Simulation summary

- ScLa5 (space group Cmmm): r2SCAN resistivity times mean free path along worst axis 25.9 ×10⁻¹⁶ Ω m², spin polarisation of current 11 %
- Rh6NbHf (space group P4/mmm): r2SCAN resistivity times mean free path along worst axis 11.0 ×10⁻¹⁶ Ω m²